According to r²SCAN, a (10-16)-oriented surface of Ni2NbGa (P63/mmc, No. 194) has a vacuum work function of 4.11 eV.
At the r²SCAN level, SrZnSi (P63/mmc, No. 194) shows a formation energy from the elements of -0.52 eV per atom.